Nb1 Rh2 Ru4 Ta1 (space group Pmm2, orthorhombic), neutral Ru vacancy (V_Ru) (site 4 of 4), 32-atom supercell, referenced to the pure elements / MACE-MPA-0 (machine-learned potential) / formation energy 2.18 eV
NbRu2Cu (space group P4/mmm), neutral Ru-on-Cu antisite, 32-atom cell / HSE06 / density of states within about 0.4 eV of the Fermi level 0.566 states/eV per atom
C2 P1 Sb1 Ti4(11-20) surface (space group P-6m2, hexagonal), t_film = 7.9 Å / PBEsol / density of states within about 0.2 eV of the Fermi level 0.445 states/eV per atom
Bi1 Br6 Cd1 Cs1(11-20) surface (space group P312, trigonal), t_film = 14.5 Å / MS1 / electron affinity 3.52 eV
Nb1 V4 Zr1 (space group F-43m, cubic), Sc substituting for Zr (Sc_Zr), site fraction 1/4 / HSE06 (remark: doubtful: it includes the strain energy of another functional's geometry) / substitution energy 0.95 eV
Hf2 Pt3 (space group I4/mmm, tetragonal) / PBEsol / density of states within about 0.2 eV of the Fermi level 0.457 states/eV per atom
C1 N3 Nb2 V2(11-20) surface (space group P3m1, trigonal), t_film = 4.3 Å / r2SCAN / work function 3.88 eV
orthorhombic LaScO3 (space group Pnma) / MACE-MPA-0 (machine-learned potential) / formation energy -3.69 eV per atom